We ran DFT (r2SCAN) on the (201) surface of LuNiSn (Pnma) (no spin) and found that its E_vac − E_F is 3.8 eV.

When Li6SbAs (I41/amd) is calculated with DFT (r2SCAN), the ρ_calc is 3.10 g/cc, the ΔE vs. competing phases is 26 meV atom⁻¹ and the crystal binding energy relative to isolated atoms is 2.62 eV per atom.

We ran r2SCAN+rVV10 on K4Y5Bi4Se2 (P-3m1) (no spin) and found that its average volume per atom is 38 Å³/atom.

When AuAl (Pnma) is calculated with DFT (LDA), the average volume per atom is 17 Å³/atom.

We ran r2SCAN+rVV10 on La6CuW2O13Cl5 (P-1) and found that its computed energy band gap is 2.1 eV.

We ran DFT (r2SCAN) on LiCuMgSiS4 (P21) and found that its CB to CB+1 separation ΔE at the CBM k-point is 0.47 eV, its smallest energy separation to the next band among states near the valence band maximum is 0.00 eV, its lowest hole effective mass in any crystal direction is 2.45 m_e, its hole effective mass in the heaviest direction is 4.68 m_e, its energy separation between the VBM and the opposite-spin valence band edge is 0.00 eV and its energy separation between the highest and second-highest valence bands at the VBM k-point is 0.17 eV.

We ran G0W0 with the Bethe-Salpeter equation (from r2SCAN) on Mg15Zn4O19 (R-3) and found that its lowest direct excitonic transition energy from G₀W₀ and the Bethe–Salpeter equation is 5.83 eV and its computed exciton binding energy included in the optical gap is 0.47 eV.

We ran G0W0 with spin-orbit coupling on CdZnTe2 (P-4m2) and found that its computed energy band gap is 1.8 eV.

When Lu2Y2C3 (I213) is calculated with r2SCAN's harmonic phonons, the fixed-lattice zero-point renormalisation (ZPR) of the bandgap using r2SCAN phonons is -66 meV and the band gap renormalization at 300 K (fixed lattice, r2SCAN phonons) is -92 meV.

We ran r2SCAN+rVV10 on BaIn2Te4 (Cccm) and found that its formation energy from the elements is -1.0 eV per atom.

We ran r2SCAN+U on the (010) surface of Ni(NO3)2 (P21/c) and found that its γ_surf is 0.4 J m-2.

When a neutral vacancy on the N sublattice in CaHf2N3 (Fddd) is calculated with DFT (r2SCAN), the total magnetic moment change ΔM upon vacancy formation is 0.00 μB.